DFT results

Calculations on K4ZnSb2 [R-3m] (-2% biaxial strain in the (10-10) plane) with PBEsol yield an atomic volume of 40.4 A^3/atom.
With r2SCAN+SOC, we obtain for Nb2WMoC4 [Cm] an atomic volume of 11.0 A^3/atom.
With r2SCAN, we obtain for Hf2PbGeO8 [Cmm2] a hole eff. mass (directional harmonic avg.) of 1.947 m_0.
With r2SCAN+rVV10, we obtain for TiFe₄Au [F4̄3m, #216] (remark: doubtful) a net magnetic moment μ of 1.48 Bohr magnetons per atom.
Calculations on ScCu2YO4 [P-3m1] with PBEsol yield a static k value of 13.8.
Calculations on HfTiGe [I4/mmm] with r2SCAN yield a density of states within about 0.2 eV of the Fermi energy of 0.842 states/eV per atom.
With r2SCAN+SOC, we obtain for MgCdPt2In2 [P-4m2] (remark: doubtful: it includes the strain energy of another functional's geometry) a formation enthalpy of -0.55 eV/atom.
With PET-MAD-S 1.6 (machine-learned potential), we obtain for Ca₂ThS₄ [Cmmm, #65] ([001] axis strained uniaxially by -1.5%) an atomic volume of 27.5 A^3/atom.
With r2SCAN, we obtain for CuAg₂C₃N₃S₃ [Cm, #8] (+1.2% isotropic strain within the (001) plane) (remark: without LO-TO splitting) a highest phonon wavenumber at q = 0 (without LO–TO splitting) of 2203 cm-1.
Calculations on Hg₃BeSeTe₃ [Pmm2, #25] with PBEsol (remark: without LO-TO splitting) yield a highest phonon wavenumber at q = 0 (without LO–TO splitting) of 447 cm-1.
Calculations on Y₂PdZnAl₄ [Amm2, #38] with HSEsol yield a density of states within about 0.2 eV of the Fermi energy of 0.258 states/eV per atom.
With MACE-MPA-0 (machine-learned potential), we obtain for CsAgSn2O3 [C2] an atomic volume of 25.4 A^3/atom.
Calculations on CdSbP [C2, #5] ([100] axis strained uniaxially by +0.5%) with LDA yield an atomic volume of 25.4 A^3/atom.
With r2SCAN, we obtain for Sr₃ZnO [Pm3̄m, #221] a density of states within about 0.2 eV of the Fermi energy of 0.869 states/eV per atom, a ħω_p (directional average) of 3.112 eV and a product of resistivity and electron mean free path, averaged over directions of 19.70 10⁻¹⁶ Ω m².
With AM05, we obtain for K2C4N4IBr [C2/m] (remark: doubtful) a conduction-band effective mass of 1.37 m_0.
Calculations on chalcopyrite CuBSe2 [I-42d] with rVV10 yield a calculated energy gap of 1.45 eV.
With PBEsol, we obtain for NiWF6 [R-3] an atomic volume of 12.9 A^3/atom.
Calculations on galena (PbS) [Fm-3m] (+1% uniaxial strain along [110]) with HSE06 yield a calculated energy gap of 0.80 eV. In the lab, unstrained PbS (cubic, Fm-3m) shows a band gap of 0.41 eV (298 K).
Calculations on LaAuZn₂Ge [I4mm, #107] with OFR2 yield a density of states within about 0.2 eV of the Fermi energy of 0.409 states/eV per atom.
Calculations on PbSn [R-3m] (-2% uniaxial strain along [1-100]) with PET-OMat-S (machine-learned potential) yield an energy difference ΔE with respect to the unstrained lattice of 1.521 meV atom⁻¹ and a uniaxial stress σ (positive in tension) of -0.634 GPa.
With SCAN, we obtain for Ta4AlGa3B4 [Cm] a density of states within about 0.4 eV of the Fermi energy of 0.335 states/eV per atom.
With HSE06, we obtain for SrZn₄Si₃ [P4/mmm, #123] a density of states within about 0.2 eV of the Fermi energy of 0.162 states/eV per atom.
With PBEsol, we obtain for CsIn₃Br₄ [Cmmm, #65] an incompressibility of 19 GPa.
Calculations on Cd3Zn2STe4 [R3m] with r2SCAN yield a calculated energy gap of 0.83 eV.